Computed values

NbTeSe in P3m1
functional: r2SCAN+rVV10
wavelength of the dip in R(λ): 520 nm
R at the reflectance dip: 32 %

Y<sub>6</sub>Ru<sub>5</sub>Pd in Immm
functional: r²SCAN
wavelength of the dip in R(λ): 400 nm
R at the reflectance dip: 36 %

Ca<sub>2</sub>TaIr<sub>3</sub> in P6<sub>3</sub>/mmc
functional: r²SCAN
wavelength of the dip in R(λ): 440 nm
R at the reflectance dip: 46 %

BaAg3S3 in P63/m
functional: r2SCAN+rVV10
wavelength of the dip in R(λ): 650 nm
R at the reflectance dip: 7 %

BaYPt<sub>2</sub>Zn<sub>2</sub> in P-3m1
functional: r²SCAN
wavelength of the dip in R(λ): 400 nm
R at the reflectance dip: 39 %

Ba<sub>2</sub>La<sub>2</sub>Bi<sub>2</sub>P in I4/mmm
functional: r2SCAN+rVV10
wavelength of the dip in R(λ): 430 nm
R at the reflectance dip: 35 %

LaAu3Al2 in Cmmm
functional: r²SCAN
wavelength of the dip in R(λ): 410 nm
R at the reflectance dip: 42 %

Ba<sub>3</sub>Ir<sub>4</sub>Sn<sub>4</sub> in I-43m
functional: r²SCAN
wavelength of the dip in R(λ): 550 nm
R at the reflectance dip: 41 %

Zr<sub>6</sub>Sb<sub>2</sub>P in P-62m
functional: r²SCAN
wavelength of the dip in R(λ): 420 nm
R at the reflectance dip: 38 %

Cu<sub>5</sub>SiSb in P4/mmm
functional: r²SCAN
wavelength of the dip in R(λ): 640 nm
R at the reflectance dip: 33 %

MnPdCuGa in F-43m
functional: r²SCAN
wavelength of the dip in R(λ): 460 nm
R at the reflectance dip: 30 %

FeNiP in P4/nmm
functional: r²SCAN
wavelength of the dip in R(λ): 450 nm
R at the reflectance dip: 49 %

Y<sub>4</sub>GeSe<sub>3</sub> in Cmmm
functional: r²SCAN
wavelength of the dip in R(λ): 720 nm
R at the reflectance dip: 19 %

Mg<sub>3</sub>InSn<sub>2</sub> in Cmmm
functional: r²SCAN
wavelength of the dip in R(λ): 730 nm
R at the reflectance dip: 61 %

MgGaBi<sub>2</sub> in P4/mmm
functional: r2SCAN+rVV10
wavelength of the dip in R(λ): 560 nm
R at the reflectance dip: 62 %

ThOs2 in Fd-3m
functional: r²SCAN
wavelength of the dip in R(λ): 510 nm
R at the reflectance dip: 50 %